formula; system; method; remark; result
amorphous 1:2:1 indium-gallium-zinc oxide; "O atom (bonded to 1 In and 2 Ga; 3.03 Å from the defect) at interstitial H (charge -1; as H on metal; nearest metals Ga at 1.6 Å, Ga at 2.7 Å, Zn at 2.7 Å, Zn at 3.0 Å and Zn at 3.3 Å)"; DFT (r2SCAN); "not checked against measurements; a learned potential made the glass; usually not the lowest form at this charge; without the cell's charged background, about 0.2 eV higher per unit of positive charge; with the core hole its sign may differ"; "initial-state O 1s binding-energy shift (relative to its element's mean in the defect-free film) -0.27 eV; initial-state O 1s binding-energy shift (relative to the same atom without the defect) -0.11 eV"
amorphous ternary oxide containing indium and zinc in a mole ratio of 2 to 1; "In atom (bonded to 4 O; to 5 O without the defect; 2.52 Å from the defect) at an O vacancy (charge +2; the missing O was bonded to 1 In and 3 Zn; nearest metals Zn at 1.9 Å, Zn at 2.3 Å, Zn at 2.4 Å, In at 2.5 Å and In at 3.3 Å)"; LAK on r2SCAN geometries; "such values missed their lab check, which had only other elements; a learned potential made the glass"; quadrupole coupling C_Q of ¹¹⁵In 91 MHz